rev-vdW-DF2//r2SCAN+rVV10 run on SiMe3Cl adsorbed on chlorinated monoclinic HfO2(-111), with 2.3 terminal Cl and 6.9 bridging Cl per nm², not dissociated, surface concentration 0.76E14 cm-2 (remark: not checked against measurements) finished: adsorbate binding energy Eb (more negative = stronger binding) = -0.38 eV
r2SCAN+rVV10//rev-vdW-DF2 run on C2H4* on Mo(110) (remark: the same calculation in rev-vdW-DF2 missed its lab check) finished: adsorption energy ΔE_ads (exothermic negative) = -2.04 eV, formation energy w.r.t. CH4(g) + H2(g) = 0.58 eV
RPA+rSE@PBEsol//r2SCAN+rVV10 run on HF adsorbed on an amorphous Al2O3 surface carrying 7.2 F per nm², not dissociated, surface concentration 0.90E14 cm-2 (remark: not checked against measurements; one small patch, and a learned potential made the glass; the surface is metastable, as it has a lower form; at best metastable, as a reacted form is lower in r2SCAN+rVV10; a bond of the surface opens) finished: adsorbate binding energy Eb (more negative = stronger binding) = -0.91 eV
RPA+rSE@PBEsol//r2SCAN+rVV10 run on SiCl4 on NH2/H-terminated Si(100)-(2×1), one of each per dimer, with the NH2 groups all on one side of the dimer row, not dissociated, surface concentration 0.85E14 cm-2 (remark: not checked against measurements) finished: adsorbate binding energy Eb (more negative = stronger binding) = -0.49 eV
RPBE-D3//r2SCAN+rVV10 run on Zr(NMe2)4 adsorbed on amorphous SiO2 with 4.1 Si-CH3 per nm², not dissociated, surface concentration 0.69E14 cm-2 (remark: not checked against measurements; one small patch, and a learned potential made the glass) finished: adsorbate binding energy Eb (more negative = stronger binding) = -0.89 eV
vdW-DF2 run on butanal adsorbed on bare TiN(100), coverage 0.86 per nm², intact (remark: the same calculation in r2SCAN+rVV10 missed its lab check) finished: adsorbate binding energy Eb (more negative = stronger binding) = -1.17 eV
r2SCAN+rVV10 run on CH2 adsorbed on the bare (111) facet of Rh, not dissociated, surface concentration 1.01E14 cm-2 (remark: this method missed its lab check; at best metastable, as a reacted form is lower in r2SCAN+rVV10) finished: adsorbate binding energy Eb (more negative = stronger binding) = -4.32 eV
optB88-vdW//rev-vdW-DF2 run on adsorbed SiBr2I2 on Si-terminated tetragonal MoSi2(112) (remark: the same calculation in rev-vdW-DF2 missed its lab check; an adsorbate has partly split) finished: adsorption energy ΔE_ads (exothermic negative) = -1.95 eV, formation energy with HBr(g), SiH4(g), HI(g) and H2(g) as reference species = -4.85 eV
vdW-DF2 run on H2O on Ru(0001) with every fcc hollow filled by H, not dissociated, surface concentration 0.99E14 cm-2 (remark: not checked against measurements) finished: adsorbate binding energy Eb (more negative = stronger binding) = -0.13 eV
rev-vdW-DF2//r2SCAN+rVV10 run on clean anatase TiO2(001) with adsorbed NH3, not dissociated, surface concentration 0.78E14 cm-2 (remark: the real surface's reconstruction is left out; a bond of the surface opens) finished: adsorbate binding energy Eb (more negative = stronger binding) = -1.61 eV
RPBE//rev-vdW-DF2 run on Al(N(CH3)2)I2 adsorbed on Al-terminated γ-TiAl(110) (remark: the same calculation in rev-vdW-DF2 missed its lab check; some starts fell apart, so it may be short-lived) finished: adsorption energy ΔE_ads (exothermic negative) = -1.34 eV, formation energy (reference states: Al(s), CH4(g), NH3(g), HI(g), H2(g)) = -1.15 eV
HSE06-D3//r2SCAN+rVV10 run on SiH2 adsorbed on β-Si3N4(0001) with 6.0 NH2 and 6.0 NH per nm², coverage 0.67 per nm², intact (remark: not checked against measurements) finished: adsorbate binding energy Eb (more negative = stronger binding) = -1.95 eV